{"formula": "VMoGe4", "sg": "P21/m", "case": "(100) surface, 6.3 Å film", "xc": "DFT-PBE", "electronic DOS in a window of about ±0.2 eV centered on the Fermi energy [states/eV per atom]": 0.924}
{"formula": "rutile VO₂(100) surface", "sg": "P4₂/mnm, no. 136", "case": "11.5 Å thick", "xc": "DFT-PBE", "electronic DOS in a window of about ±0.2 eV centered on the Fermi energy [states/eV per atom]": 0.458, "spin polarisation of the electronic states near the Fermi level [%]": 96.42, "largest local spin magnetic moment μ_spin [μ_B]": 1.301}